Simulation summary

Formula; Symmetry; Method; Remark; Highest phonon wavenumber at q = 0 (without LO–TO splitting) [1/cm]
cubic rubidium telluride; -; HSEsol; without LO-TO splitting; 85
TiSb₁₂O₂₀; I23; r2SCANh; without LO-TO splitting; 733